Computed values

Ba2SrPd4Sb3 [P-4m2]
functional: r2SCAN+rVV10
interband ε2 (0.5 eV): 37
interband ε2 (0.75 eV): 20
interband ε2 (1 eV): 15
interband ε2 (1.25 eV): 13
interband ε2 (1.5 eV): 16
interband ε2 (2 eV): 9.3

DyNiB4 [I4/mmm]
functional: r2SCAN
electrons per atom (filled shells, Dy 5d): 2.0
band centre from the Fermi level (filled shells, Dy 5d): -4.11 eV
electrons per atom (filled shells, Ni 3d): 8.7
band centre from the Fermi level (filled shells, Ni 3d): -2.79 eV
electrons per atom (filled shells, B 2p): 2.5
band centre from the Fermi level (filled shells, B 2p): -4.97 eV

V14FeRu [P4/mmm]
functional: r2SCAN
site moments (Fe): 1.44 μB
site moments (Ru): 0.09 μB

Cs3CrF6 [C2/m]
functional: r2SCAN+U
other spins edge below the valence band top: 2.23 eV
other spins edge above the conduction band bottom: 0.75 eV